DFT results

r²SCAN predicts that Rh$_3$Zn (space group Imm2) (-1.5% biaxial strain in the (100) plane) has an electronic DOS in a window of about ±0.2 eV centered on the Fermi energy of 0.651 states/eV per atom, an average electron speed at the Fermi level of 4.479 10⁵ m/s and a half-trace of the in-plane stress tensor (compression negative) of -6.857 GPa.
r²SCAN gives LuFeGe2 (space group Cmcm) (-1.5% biaxial strain in the (001) plane) an electronic DOS in a window of about ±0.2 eV centered on the Fermi energy of 0.747 states/eV per atom, an E(ε) − E(0) of 1.761 meV atom⁻¹ and a half-trace of the in-plane stress tensor (compression negative) of -1.303 GPa.
HSE06 gives Fe3Co2Ni (space group C2/m) (at 9 GPa) an electronic DOS in a window of about ±0.2 eV centered on the Fermi energy of 0.342 states/eV per atom, a spin polarization near the Fermi level of -45.10 % and a maximum site-projected spin moment of 3.087 Bohr magnetons.
PBEsol predicts that Hf$_7$AlN$_2$ (space group Fm-3m) (on the lattice of Ti7AlN2) has an electronic DOS in a window of about ±0.2 eV centered on the Fermi energy of 0.679 states/eV per atom, a VRH shear modulus G of 136.3 GPa, a modulus of elasticity (Hill average) of 362.1 GPa, a stiffness matrix element C11 of 597.8 GPa, a stiffness matrix element C12 of 229.2 GPa and a stiffness matrix element C44 of 111.2 GPa.